Crystal; Space group; Theory; Result
C8H10FeO4; #2; r²SCAN with spin–orbit coupling; "orbital magnetic moment of iron with spins along [−0.35 1 −0.64] 0.039 μB; orbital magnetic moment of iron with spins along [1 −0.01 −0.07] 0.036 μB"
Mo2CrGe; #131; r²SCAN with spin–orbit coupling; "orbital magnetic moment of chromium with spins along c 0.005 μB; Cr orbital moment for magnetization along the a axis 0.000 μB"
ScFeRh4Ga2; P4/mmm; r²SCAN with spin–orbit coupling; "orbital magnetic moment of iron with spins along c 0.067 μB; orbital magnetic moment of rhodium with spins along c 0.015 μB; Fe orbital moment for magnetization along the a axis 0.053 μB; Rh orbital moment for magnetization along the a axis 0.013 μB"
MoMnRh2; I4/mmm; r²SCAN with spin–orbit coupling; "orbital magnetic moment of molybdenum with spins along c -0.004 μB; orbital magnetic moment of manganese with spins along c 0.019 μB; Mo orbital moment for magnetization along the a axis -0.002 μB; Mn orbital moment for magnetization along the a axis 0.014 μB"
K7SrGd2B15O30; R32; r²SCAN with spin–orbit coupling; "orbital magnetic moment of gadolinium with spins along c 0.015 μB; Gd orbital moment for magnetization along the a axis 0.016 μB"
MnPd2Zn; I4/mmm; r²SCAN with spin–orbit coupling; "orbital magnetic moment of manganese with spins along c 0.014 μB; Mn orbital moment for magnetization along the a axis 0.014 μB"
GaCrRuO6; #102; r²SCAN with spin–orbit coupling; "orbital magnetic moment of ruthenium with spins along c -0.004 μB; Cr orbital moment for magnetization along the a axis -0.026 μB; Ru orbital moment for magnetization along the a axis -0.013 μB"
FeNi; C2/m; r²SCAN with spin–orbit coupling; "orbital magnetic moment of iron with spins along the b axis 0.046 μB; orbital magnetic moment of iron with spins along [1 0 0.09] 0.046 μB"
TaVFe2; P4/mmm; r²SCAN with spin–orbit coupling; "orbital magnetic moment of vanadium with spins along c -0.013 μB; Ta orbital moment for magnetization along the a axis 0.005 μB"
Ni2IrAu; #123; r²SCAN with spin–orbit coupling; "orbital magnetic moment of nickel with spins along c 0.029 μB; orbital magnetic moment of iridium with spins along c 0.112 μB; Ni orbital moment for magnetization along the a axis 0.021 μB; Ir orbital moment for magnetization along the a axis 0.079 μB"
RaAc2MnS5; #140; r²SCAN with spin–orbit coupling; "orbital magnetic moment of manganese with spins along c 0.007 μB; Mn orbital moment for magnetization along the a axis 0.008 μB"
MnAu5Sb; #123; r²SCAN with spin–orbit coupling; "Mn orbital moment for magnetization along the a axis -0.007 μB; orbital magnetic moment of manganese with spins along c -0.002 μB"
VMnNi14; #123; r²SCAN with spin–orbit coupling; "orbital magnetic moment of manganese with spins along c 0.015 μB; Mn orbital moment for magnetization along the a axis 0.016 μB"
VCo2Pt8; #12; r²SCAN with spin–orbit coupling; "orbital magnetic moment of vanadium with spins along [0.46 0 1] 0.082 μB; orbital magnetic moment of cobalt with spins along [0.46 0 1] 0.069 μB; orbital magnetic moment of cobalt with spins along the b axis 0.059 μB"
RaMn(PO4)2; C2/m; r²SCAN with spin–orbit coupling; "orbital magnetic moment of manganese with spins along [−0.63 0.10 1] -0.017 μB; orbital magnetic moment of manganese with spins along [1 −0.43 0.72] -0.018 μB"
Rb3Mg2MnCl9; #164; r²SCAN with spin–orbit coupling; "Mn orbital moment for magnetization along the a axis 0.005 μB; orbital magnetic moment of manganese with spins along [−0.03 −0.06 1] 0.004 μB"
NbWFe4; #164; r²SCAN with spin–orbit coupling; "Nb orbital moment for magnetization along the a axis -0.014 μB; W orbital moment for magnetization along the a axis -0.081 μB"
Hf3Co2Ir; #65; r²SCAN with spin–orbit coupling; "orbital magnetic moment of iridium with spins along c 0.030 μB; orbital magnetic moment of iridium with spins along the b axis 0.032 μB"
YCrIn5; #123; r²SCAN with spin–orbit coupling; "orbital magnetic moment of yttrium with spins along c -0.005 μB; Y orbital moment for magnetization along the a axis -0.005 μB"
V2RuPt; #12; r²SCAN with spin–orbit coupling; "orbital magnetic moment of vanadium with spins along [1 0 −0.28] 0.007 μB; orbital magnetic moment of ruthenium with spins along [1 0 −0.28] 0.003 μB; orbital magnetic moment of platinum with spins along [1 0 −0.28] 0.005 μB"
ScTi2Fe9; #166; r²SCAN with spin–orbit coupling; "orbital magnetic moment of titanium with spins along c -0.020 μB; Ti orbital moment for magnetization along the a axis -0.018 μB"
MnRuAs; #189; r²SCAN with spin–orbit coupling; "orbital magnetic moment of manganese with spins along c 0.021 μB; orbital magnetic moment of ruthenium with spins along c 0.007 μB; Mn orbital moment for magnetization along the a axis 0.024 μB"
WMo2Br12; #162; r²SCAN with spin–orbit coupling; "orbital magnetic moment of molybdenum with spins along c -0.013 μB; Mo orbital moment for magnetization along [1 −1 0] -0.013 μB"
TiMnAu4; #123; r²SCAN with spin–orbit coupling; "orbital magnetic moment of titanium with spins along c 0.084 μB; orbital magnetic moment of manganese with spins along c 0.007 μB; Mn orbital moment for magnetization along the a axis 0.011 μB"